formula  symmetry  functional  remark  E$_{form}$ [eV per atom]
trigonal W$_{2}$TiSiC$_{4}$  P3m1, No. 156  r2SCAN meta-GGA  -  0.12
Ge2Sn2S3Se  Pm  DFT (PBEsol)  -  -0.36
Sc2HfS4  Cmmm  DFT (PBEsol)  -  -1.92
tetragonal Ca$_{3}$MgRh$_{4}$N$_{4}$  I$\bar{4}$2m, No. 121  MS-B86bl  -  -0.36
CaHN  Pnma  r2SCAN meta-GGA  -  -0.93
CaZrIr2Al  I-4m2  r2SCAN meta-GGA  -  -0.81
tetragonal Tl$_{2}$HSBr  P4mm, No. 99  PET-OMat-S (machine-learned potential)  -  -0.53
hexagonal Zr$_{3}$CuAl$_{3}$Ge$_{2}$  P$\bar{6}$2m, No. 189  HSE06 hybrid DFT  doubtful: it includes the strain energy of another functional's geometry  -0.66